DFT results

Calculations on atomic N adsorbed on Rh(111) precovered with 7.0 Cl per nm² (1.01 nm² cell) with rev-vdW-DF2 (remark: this method missed its lab check on clean surfaces) yield a formation energy (reference species: NH3(g), H2(g)) of 1.34 eV and a ΔΔE_ads vs. clean surface (positive = weaker binding) of 0.99 eV.
Calculations on self-trapped holes (peroxide, charge state +2) in amorphous In-Zn-O (In:Zn = 1:3) (averaged over sites at the valence band maximum, Fermi level at the CBM, relative to the defect-free film) with DD-PBE0 (remark: a learned potential made the glass; not checked against measurements, and a related check on crystals missed) yield an E_form, charge state +2 of 3.17 eV.
Calculations on CH2CC adsorbed on Ru(10-11) with optB88-vdW//rev-vdW-DF2 (remark: the same calculation in rev-vdW-DF2 missed its lab check) yield a formation energy (reference species: CH4(g), H2(g)) of 2.54 eV.
With RPBE//rev-vdW-DF2, we obtain for cyclo[CH2CH2CH2CH2CH2CH2CH2CH] on Si-terminated IrSi(011) (axes b < a < c) (remark: the same calculation in rev-vdW-DF2 missed its lab check) a formation energy (reference species: CH4(g), H2(g)) of 7.21 eV.
With rev-vdW-DF2, we obtain for Co(C2H4)Cl adsorbed on Al/Co-terminated CoAl(110) (remark: this method missed its lab check) a ΔE_form (ref. Co(s), CH4(g), HCl(g), H2(g)) of 0.75 eV.
Calculations on oxygen interstitial in a-Ga2O3 (where, in charge state 0, a peroxide bond joins an O with 1.92 and 2.08 Å bonds to Ga and an O with 1.89 and 2.10 Å bonds to Ga, EF at the conduction band bottom, referenced to half the energy of O2) with HISS (remark: a learned potential made the glass; not checked against measurements, and a related check on crystals missed; one site in one model) yield an E_form, charge state 0 of 1.31 eV.
With optB88-vdW//rev-vdW-DF2, we obtain for PO* on Si-terminated Mo3Si(110) (remark: the same calculation in rev-vdW-DF2 missed its lab check) a ΔEf (vs. H2O(g), PH3(g), H2(g)) of -1.27 eV.
With HISS, we obtain for a near-interface hydrogen interstitial in SiO2/Si(001) model 2 (0.1 Å into the Si from interface 2, bonded to 2 Si at charge +1, bonded to 1 Si at charge -1, Fermi level at the VBM of Si, against H2 molecules) (remark: one site in one model; not checked against measurements) an E_form(q = +1) of 0.07 eV, an E_form(q = 0) of 0.84 eV and an E_form(q = -1) of 2.39 eV.
Calculations on CHNH2 adsorbed on Si-terminated TiSi(210) (axes b < c < a) with optB88-vdW//rev-vdW-DF2 (remark: the same calculation in rev-vdW-DF2 missed its lab check) yield a ΔEf (vs. CH4(g), NH3(g), H2(g)) of 0.60 eV.
With r2SCAN+rVV10//rev-vdW-DF2, we obtain for PO adsorbed on Si-terminated MnP-type RhSi(011) (axes b < a < c) (remark: the same calculation in rev-vdW-DF2 missed its lab check) a ΔEf (vs. H2O(g), PH3(g), H2(g)) of -1.44 eV.
With HSE06, we obtain for an interstitial N2 molecule in amorphous In-Ga-Zn oxide (In:Ga:Zn = 1:2:1) (at a site beside a void where it rests at charge 0 as an N2 molecule, with N bonded to no metal, and N bonded to In at 2.50 Å, Fermi level at the conduction band minimum, against N2 gas) (remark: a learned potential made the glass; not checked against measurements; without dispersion; one site in one model) an E_form, charge state 0 of 0.79 eV.
Calculations on Cl on O's site in amorphous In-Zn oxide (In:Zn = 5:1) (at an O site originally bonded to In at 2.09 Å, In at 2.10 Å, In at 2.16 Å, Fermi level at the conduction band minimum, against ½Cl2 and ½O2) with HISS (remark: a learned potential made the glass; not checked against measurements; one site in one model; may include the glass's own relaxation; includes a lasting rearrangement of the glass) yield an E_form, charge state +1 of 1.67 eV.
With optB88-vdW//rev-vdW-DF2, we obtain for cyclo[CCCCHCH] adsorbed on Sc/Si-terminated ScSi(010) (axes c < a < b) (remark: the same calculation in rev-vdW-DF2 missed its lab check) a formation energy (reference species: CH4(g), H2(g)) of 5.83 eV.
Calculations on chain-C6 adsorbed on Si-terminated CoSi2(111) (chain-C6: a chain of bare carbon atoms) with optB88-vdW//rev-vdW-DF2 (remark: the same calculation in rev-vdW-DF2 missed its lab check; the surface itself rearranges) yield a formation energy (reference species: CH4(g), H2(g)) of 11.62 eV.
Calculations on SiBrI2 on Si-terminated tetragonal MoSi2(112) with RPBE//rev-vdW-DF2 (remark: the same calculation in rev-vdW-DF2 missed its lab check) yield a formation energy referenced to gas-phase HBr, SiH4, HI and H2 of -2.46 eV.
Calculations on a substitutional fluorine impurity (F_O) in amorphous In-Ga-Zn-O of composition In:Ga:Zn = 1:4:1 (O site, pre-defect bonds 1.87/2.10 Å to Ga and 2.18 Å to In, EF = EC, vs. ½F2 and ½O2) with r2SCAN (remark: a learned potential made the glass; not checked against measurements; one site in one model) yield an E_form, charge state +1 of -1.54 eV and an E_form, charge state -1 of 0.67 eV.
With HSE06, we obtain for substitutional F at the O site in amorphous InGaZnO4 quenched at 3 K/ps (site mean, EF set to the CBM, μ values = ½E(F2) and ½E(O2)) (remark: a learned potential made the glass; not checked against measurements; some sites trap no further electrons) an E_form, charge state +1 of -0.72 eV.
Calculations on a neutral vacant Ti site (VTi) in RuTi (No. 221) (chemical potentials bounded by the elemental phases or spontaneous vacancy formation, competing compounds not considered) with optB86b-vdW on r2SCAN geometries (remark: not checked against measurements) yield a defect formation energy (Ru-rich) of 1.91 eV and a defect formation energy (Ti-rich) of 3.44 eV.
With rev-vdW-DF2, we obtain for COOH adsorbed on Ni/Si-terminated NiSi(010) (axes b < a < c) (remark: this method missed its lab check) a ΔEf (vs. H2O(g), CH4(g), H2(g)) of 0.98 eV.
With RPBE//rev-vdW-DF2, we obtain for Ti(CH3C(CH2)CH3)F3 adsorbed on Al-terminated γ-TiAl(110) (remark: the same calculation in rev-vdW-DF2 missed its lab check) a ΔE_form (ref. Ti(s), CH4(g), HF(g), H2(g)) of -1.55 eV.
Calculations on CH2NH2* on Si-terminated NbSi2(10-12) with optB88-vdW//rev-vdW-DF2 (remark: the same calculation in rev-vdW-DF2 missed its lab check) yield a ΔEf (vs. CH4(g), NH3(g), H2(g)) of 0.10 eV.
Calculations on AlHCl* on Al-terminated RuAl(100) with r2SCAN+rVV10//rev-vdW-DF2 (remark: the same calculation in rev-vdW-DF2 missed its lab check) yield a formation energy with respect to solid Al and gas-phase HCl of -1.78 eV.
Calculations on a peroxide-type STH defect (q = +2) in a-InGaZnO (In/Ga/Zn = 1/1/4) (on atoms within a few Å of an O site at the top of the valence band, originally bonded to Zn at 1.90 Å, Zn at 2.00 Å, Zn at 2.04 Å, Zn at 2.05 Å, Fermi level at the conduction band minimum, against the perfect film) with HISS (remark: a learned potential made the glass; not checked against measurements, and a related check on crystals missed; one site in one model; includes a lasting rearrangement of the glass) yield an E_form, charge state +2 of 4.10 eV.
With rev-vdW-DF2, we obtain for CHCCHCC adsorbed on Al/Ir-terminated IrAl(110) (remark: this method missed its lab check) a formation energy (reference species: CH4(g), H2(g)) of 7.02 eV.